First-principles data

Crystal & Symmetry & System & Method & Remark & Result \\
\hline
α-quartz silicon(IV) oxide & P3$_2$21 & Sn at the Si position complexed with the F interstitial (Sn$_{\mathrm{Si}}$–F$_{\mathrm{i}}$), charge state 0, total spin 1/2, approximate point group C1 & r²SCAN on HSE06 geometries & HSE06, which gave the structure, may spread the hole too far & net spin magnetization summed over all F sites 0.27 electrons; net spin magnetization summed over all O sites 0.74 electrons; net spin magnetization summed over all Si sites 0.00 electrons; net spin magnetization summed over all Sn sites -0.01 electrons \\
baddeleyite-type hafnium(IV) oxide & - & F at the O position complexed with F at the O position (F$_{\mathrm{O}}$–F$_{\mathrm{O}}$), charge state -1, total spin 1/2, O sites with CN = 3 (avg. O–Hf 2.08 Å) and CN = 3 (avg. 2.08 Å), point group ≈ C1 & HSE06 & - & net spin magnetization summed over all F sites 0.03 electrons; net spin magnetization summed over all Hf sites 0.66 electrons; net spin magnetization summed over all O sites 0.31 electrons \\